near-interface V_O in a HfO2/SiO2/Si(001) heterostructure, first SiO2/a-HfO2 interface (no. 2), 1.1 Å inside the HfO2, site coordination 3 Hf | DFT (r2SCAN) (remark: one site in one model; shallow levels aren't counted; a lower structure may be missing) | q(E_F = E_VBM), Si 2 e | most stable charge state for a Fermi level at the Si conduction-band edge 0.00 e
interstitial hydrogen near the Si3N4/Si(001) heterointerface, 2.1 Å into Si from interface 1, 1 Si bonds at q = +1, 1 Si bonds at q = -1 | HISS (remark: one site in one model; shallow levels aren't counted; its depth differs with its charge) | q(E_F = E_VBM), Si 1 e | most stable charge state for a Fermi level at the Si conduction-band edge 0.00 e